Task: estimate the r²SCAN+rVV10 result for a single Cl adatom on Ir(100).
Answer: d_min(adatom–Ir) at the lowest-energy adsorption site 2.37 Å, height h at the preferred adsorption site, above the top atom of the clean surface 1.96 Å, Bader charge in the ground-state adsorption site -0.37 e and magnitude of the Hirshfeld atomic spin population N↑ − N↓ of the adatom at the minimum-energy site 0.00 Bohr magnetons